DFT results

r²SCAN predicts that a Si dangling bond (backed by three N) with As in place of the Si near the interface of SiO2 on Si3N4 (2.0 Å into the amorphous Si3N4 from interface 1) (remark: one site in one model; shallow levels aren't counted; the defect moves or rebonds away from this site) has a stable charge state q at E$_{F}$ = E$_{V}$ (amorphous Si$_{3}$N$_{4}$) of 0.00 e and a charge state of lowest formation energy at the conduction band minimum of amorphous Si$_{3}$N$_{4}$ of -2 e.